Computed values

Pd2PtSn (P4/mmm) was studied in HISS (remark: without LO-TO splitting), where its top optical phonon equals 205 cm-1.
Within HSE06, Li5HBr3F (Cm) is found to have a calculated band gap of 5.18 eV.
Tl2NbIO6 (R3m) was studied in r²SCAN, where its calculated band gap equals 3.17 eV.
Within PET-OMAD-S (machine-learned potential), SrAu2Ga (R-3m) is found to have a volume of 23.0 Å³/atom.
Within HSE06, RbCl2 (I4/mmm) is found to have a volume of 38.7 Å³/atom.
Within r²SCAN, Mg2Y3Lu (P4/mmm) is found to have a density of 4.671 g/cm³, a mean distance to the nearest neighbour of 3.333 Å, a lattice constant a of 3.707 Å, a lattice constant c of 12.68 Å and a mean distance from the Lu site to its 12 nearest neighbours of 3.578 Å.
PtCuAl2 (I-4m2) was studied in vdW-DF, where its volume equals 14.7 Å³/atom.
Within SevenNet-l3i5 (machine-learned potential), Sc2InAlN4 (Pm) is found to have a volume of 13.8 Å³/atom.
Within PBEsol+DMFT, CsCl-type RhIn (Pm-3m) (-3% biaxial strain in the (001) plane) is found to have a largest lasting moment of a d shell in the paramagnet of 0.033 μB, a largest instantaneous moment of a d shell of 1.137 μB and a mass enhancement of the quasiparticles of 1.106.
Al2PSb (P3m1) was studied in HSE06, where its calculated smallest direct gap equals 0.939 eV.
Ni2RhAl (P4/mmm) (in the Pt2RhAl lattice) was studied in HSE06, where its lowest optical phonon at the zone centre (negative if imaginary) equals 134.8 cm⁻¹.
LaPtIn3 (I4mm) was studied in PBEsol, where its energy of formation equals -0.61 eV/atom.